1. rhombohedral Se1 Te1 Zn2 (No. 160), Fe at the Zn position (FeZn), 3a site (0, 0, 0), most favorable growth conditions for the defect: r²SCAN+rVV10 with HSE06 band edges defect formation energy ΔHD,q (q = +1, EF = EV) 0.10 eV, defect formation energy ΔHD,q (q = 0, EF = EV) 0.46 eV, defect formation energy ΔHD,q (q = -1, EF = EV) 2.08 eV
2. hexagonal F6 Rb2 Th1 (No. 189), Th antisite on the Rb site (ThRb), optimal growth conditions for forming the defect: r²SCAN with HSE06 band edges defect formation enthalpy with the Fermi energy at midgap -5.97 eV
3. rhombohedral Al2 Co1 Se4 (No. 166): r²SCAN+rVV10 energy per unit area required to peel a layer from the bulk 15.3 meV Å⁻², exfoliation energy per atom 27 meV per atom, IE (monolayer) 4.48 eV, 1L electron affinity 3.87 eV, monolayer thickness excluding van der Waals radii 9.45 angstrom
4. monoclinic Ge2 O6 Ti1(1 0 0) slab (No. 15), O termination above Ti, from the bulk band edges: r²SCAN E_vac − E_VBM 8.46 eV
5. orthorhombic Ag1 Al1 P2 S6 (No. 43), As at the S position (AsS), crystallographic site 16b, atomic coordinates (0.01, 0.28, 0.84): r²SCAN with HSE06 band edges number of unpaired spins in charge state +1 0.00, number of unpaired spins in charge state 0 1, number of unpaired spins in charge state -1 0.00
6. BaGa2Ge2O8 (P21/c), Si on Ga's site, site 4e at 0.07 0.69 0.06, in the growth that favours it most: r²SCAN with HSE06 band edges defect formation energy ΔHD,q (q = +1, EF = EV) -3.44 eV, defect formation energy ΔHD,q (q = -1, EF = EV) 6.28 eV
7. hexagonal Cd1 Se1(101̄1) slab (No. 186), Se termination above Cd and Cd and, on the other side, Cd termination above Se and Se: r²SCAN+rVV10 average surface energy 0.63 J/m2, mean tensile surface stress τ (in-plane average) 0.2 N/m
8. hexagonal Ag1 Bi1 Ca1 (No. 186), Pm at the Ca position (PmCa): r²SCAN+rVV10 with HSE06 band edges (remark: 4f levels left out) (1+/0) thermodynamic transition level above the valence band edge 0.12 eV, (1+/0) thermodynamic transition level below the conduction band edge 0.00 eV
9. orthorhombic Ga1 N1 O1 Zn1(1 1 0) slab (No. 29), ZnO termination above GaN, from the bulk band edges: r²SCAN E_vac − E_CBM 4.34 eV
10. tetragonal PbTiO₃(1 0 0) slab, TiO₂ termination above PbO, from the bulk band edges: r²SCAN E_vac − E_VBM 5.47 eV; vs lab value: PbTiO3 (P4mm): ionisation energy 6.9 eV (valence band maximum relative to vacuum)
11. tungstenite (WS₂) (No. 194), W vacancy (VW): HSE (remark: v_W(-3) may not be converged; shallow levels aren't counted) most negative thermodynamically stable charge state -3 e
12. monoclinic C₁₀H₁₄Cu₂I₂N₄Se₂ (No. 14), I vacancy (VI): r²SCAN+rVV10 with HSE06 band edges ZPL position for hole capture by a center of charge 0 2.00 eV, Franck–Condon relaxation energy on hole trapping by the 0 charge state 0.86 eV, average phonon energy ⟨ħω⟩ for hole trapping at a defect of charge 0 21 meV, lower bound on the electron–phonon coupling strength (Huang–Rhys S) for hole capture at defect charge 0 42.0, classical hole capture barrier from the configuration coordinate diagram (initial charge 0) 0.37 eV, emission maximum assuming radiative hole capture by a center of charge 0 1.13 eV
13. Sc₀.₁Ga₀.₉TaO₄ (No. 13), chemically disordered alloy: r²SCAN atomic volume 10.7 Å^3/atom
14. Si-I, pair made of an interstitial Co atom and a substitutional Sn impurity (Coᵢ–Sn_Si): r²SCAN (remark: at or just beyond a band edge in HSE06) (1+/0) thermodynamic transition level above the valence band edge 0.56 eV
15. Fe2AlO4 spinel (Fd-3m), (111) surface, ending in Fe over Al and, on the other side, ending in Al over 4 O: r²SCAN average surface energy 1.90 J/m2, mean tensile surface stress τ (in-plane average) -3.6 N/m
16. FeB4 (Pnnm), dilute Ti solute on Fe's site: r²SCAN heat of solution ΔH_sol at the solubility limit 1.86 eV, solute relaxation volume 6.0 Å³ per solute atom